Calculated properties

According to HSE06+D3, HfSnS4 (C2/m) has a volume per atom of 23 A^3/atom.

At the PET-MAD-S 1.6 (machine-learned potential) level, BaAg4Sb2 (R-3m, #166) shows a volume per atom of 25 A^3/atom.

At the HSE06 level, Ca4AsS2Cl (I4/mmm, #139) shows a volume per atom of 25 A^3/atom.

According to r2SCAN, Ga3Al2P4Sb (R3m, #160) (-0.75% biaxial strain in the (11-20) plane) has a volume per atom of 22 A^3/atom.